DFT results

According to r2SCAN with semicore states, an O atom (bonded to 1 In, 1 Ga and 1 Zn at 1.87 to 2.09 Å) in a-In–Ga–Zn–O with cation ratio In:Ga:Zn = 3:2:1 (defect-free, quenched sample 6) (remark: such values missed their lab check; a learned potential made the glass) has a ¹⁷O quadrupolar coupling constant C_Q of 6.15 MHz.